First-principles data

- Al4ZnPt3Ca2 (P-4m2): r²SCAN mean atoms-in-molecules (AIM) charge on Ca 1.43 e, mean atoms-in-molecules (AIM) charge on Pt -3.00 e, mean atoms-in-molecules (AIM) charge on Zn -0.65 e, mean atoms-in-molecules (AIM) charge on Al 1.70 e
- Ca2Cl2S2O8 (C2/m): r²SCAN mean atoms-in-molecules (AIM) charge on Ca 1.69 e, mean atoms-in-molecules (AIM) charge on S 4.11 e, mean atoms-in-molecules (AIM) charge on Cl 0.00 e, mean atoms-in-molecules (AIM) charge on O -1.45 e
- VNCl4 (P-1): r2SCAN+U+rVV10 mean atoms-in-molecules (AIM) charge on V 1.93 e, mean atoms-in-molecules (AIM) charge on N -0.72 e, mean atoms-in-molecules (AIM) charge on Cl -0.30 e
- Ni14GaSi (P4/mmm): r²SCAN mean atoms-in-molecules (AIM) charge on Ni -0.06 e, mean atoms-in-molecules (AIM) charge on Ga 0.46 e, mean atoms-in-molecules (AIM) charge on Si 0.38 e
- WV14Nb (Cmmm): r²SCAN mean atoms-in-molecules (AIM) charge on Nb -0.14 e, mean atoms-in-molecules (AIM) charge on V 0.11 e, mean atoms-in-molecules (AIM) charge on W -1.44 e
- SrRa2Se3 (P-3m1): r2SCAN+rVV10 mean atoms-in-molecules (AIM) charge on Ra 1.46 e, mean atoms-in-molecules (AIM) charge on Sr 1.53 e, mean atoms-in-molecules (AIM) charge on Se -1.48 e
- Cd2GeAs4 (Pnma): r²SCAN mean atoms-in-molecules (AIM) charge on Cd 0.58 e, mean atoms-in-molecules (AIM) charge on Ge 0.47 e, mean atoms-in-molecules (AIM) charge on As -0.41 e
- LaRhPdGe2 (P4/nmm): r²SCAN mean atoms-in-molecules (AIM) charge on La 1.61 e, mean atoms-in-molecules (AIM) charge on Rh -0.65 e, mean atoms-in-molecules (AIM) charge on Pd -0.89 e, mean atoms-in-molecules (AIM) charge on Ge -0.04 e
- FeMnFrF6 (Imma): r2SCAN+U mean atoms-in-molecules (AIM) charge on Fr 0.96 e, mean atoms-in-molecules (AIM) charge on Mn 1.69 e, mean atoms-in-molecules (AIM) charge on Fe 2.12 e, mean atoms-in-molecules (AIM) charge on F -0.80 e
- C14H9ClN2 (P21): r2SCAN+rVV10 mean atoms-in-molecules (AIM) charge on C 0.15 e, mean atoms-in-molecules (AIM) charge on H 0.08 e, mean atoms-in-molecules (AIM) charge on N -1.27 e, mean atoms-in-molecules (AIM) charge on Cl -0.24 e
- Ba2HoRuO6 (Fm-3m): r²SCAN mean atoms-in-molecules (AIM) charge on Ba 1.58 e, mean atoms-in-molecules (AIM) charge on Ho 2.14 e, mean atoms-in-molecules (AIM) charge on Ru 2.14 e, mean atoms-in-molecules (AIM) charge on O -1.24 e
- G-phase Co16Nb6Ge7: r²SCAN mean atoms-in-molecules (AIM) charge on Nb 1.09 e, mean atoms-in-molecules (AIM) charge on Co -0.30 e, mean atoms-in-molecules (AIM) charge on Ge -0.25 e
- B19 IrW: r²SCAN mean atoms-in-molecules (AIM) charge on W 0.92 e, mean atoms-in-molecules (AIM) charge on Ir -0.92 e
- C10H18O2 (C2): r2SCAN+rVV10 mean atoms-in-molecules (AIM) charge on C 0.10 e, mean atoms-in-molecules (AIM) charge on H 0.08 e, mean atoms-in-molecules (AIM) charge on O -1.20 e
- Sc4Mo2Sn3C3 (C2/c): r²SCAN mean atoms-in-molecules (AIM) charge on Sc 1.58 e, mean atoms-in-molecules (AIM) charge on Mo 0.84 e, mean atoms-in-molecules (AIM) charge on Sn -0.81 e, mean atoms-in-molecules (AIM) charge on C -1.86 e
- Pu3CeI8 (C2/m): r2SCAN+rVV10 mean atoms-in-molecules (AIM) charge on Ce 1.54 e, mean atoms-in-molecules (AIM) charge on Pu 1.40 e, mean atoms-in-molecules (AIM) charge on I -0.72 e
- C11H9NO2Se (P-1): r2SCAN+rVV10 mean atoms-in-molecules (AIM) charge on C 0.04 e, mean atoms-in-molecules (AIM) charge on H 0.10 e, mean atoms-in-molecules (AIM) charge on O -1.06 e, mean atoms-in-molecules (AIM) charge on N -1.30 e, mean atoms-in-molecules (AIM) charge on Se 2.06 e
- V4O7F5 (P1): r2SCAN+U mean atoms-in-molecules (AIM) charge on V 2.36 e, mean atoms-in-molecules (AIM) charge on O -0.86 e, mean atoms-in-molecules (AIM) charge on F -0.69 e
- Pt5Rh2Ni (Fmmm): r²SCAN mean atoms-in-molecules (AIM) charge on Ni 0.51 e, mean atoms-in-molecules (AIM) charge on Rh 0.23 e, mean atoms-in-molecules (AIM) charge on Pt -0.19 e
- SnZn2Ca8 (Imm2): r²SCAN mean atoms-in-molecules (AIM) charge on Ca 1.16 e, mean atoms-in-molecules (AIM) charge on Zn -3.21 e, mean atoms-in-molecules (AIM) charge on Sn -2.88 e
- Ca4Cd3In (I4/mmm): r²SCAN mean atoms-in-molecules (AIM) charge on Ca 1.31 e, mean atoms-in-molecules (AIM) charge on Cd -1.23 e, mean atoms-in-molecules (AIM) charge on In -1.55 e
- AgGeTeS (Cm): r2SCAN+rVV10 mean atoms-in-molecules (AIM) charge on Ag 0.40 e, mean atoms-in-molecules (AIM) charge on Ge 0.62 e, mean atoms-in-molecules (AIM) charge on Te -0.23 e, mean atoms-in-molecules (AIM) charge on S -0.79 e
- Pu2NpCs2S6 (C2/m): r2SCAN+rVV10 mean atoms-in-molecules (AIM) charge on Cs 0.82 e, mean atoms-in-molecules (AIM) charge on Np 2.02 e, mean atoms-in-molecules (AIM) charge on Pu 1.83 e, mean atoms-in-molecules (AIM) charge on S -1.22 e
- Ag5SeF2 (Cm): r²SCAN mean atoms-in-molecules (AIM) charge on Ag 0.39 e, mean atoms-in-molecules (AIM) charge on Se -0.45 e, mean atoms-in-molecules (AIM) charge on F -0.75 e